Li₃PTeSe₃ [Cm], (100) biaxial strain, ε = +0.75% by GGA-PBEsol → atomic volume 23.9 Å³/atom
Zr₂AuGa [Cmmm] by HSE → lowest zone-center optical phonon frequency (negative if imaginary) 64.26 cm-1
MgCdSeS [Pmm2], (001) biaxial strain, ε = -1.5% by HSE (remark: without LO-TO splitting) → highest-frequency Γ mode without LO–TO splitting 279 cm-1
BaZnOSe [P3m1] by DFT-LDA → lowest zone-center optical phonon frequency (negative if imaginary) 74.30 cm-1
In4BAs4Sb [R3m] by GGA-PBEsol → ΔHf 0.01 eV atom⁻¹
Hf₄ZrS₉Te [P3m1], under uniaxial strain of +3% in the [112̄0] direction, other dimensions fixed by r2SCAN+D3(BJ) → lowest zone-center optical phonon frequency (negative if imaginary) 11.64 cm-1
BaCaZnCd [F4̄3m], with the lattice vectors of BaCaZnIn by GGA-PBEsol (remark: doubtful) → ρ(300 K) 49.3 uOhm cm
A15 V₃Si [Pm3̄n] by r²SCAN → a-axis length 4.678 Å, volumetric mass density 5.869 g/cm^3 [observed: a = 4.721 Å (A15 (beta-W type), X-ray diffraction), density 5.74 g/cm³ (cubic, theoretical density)]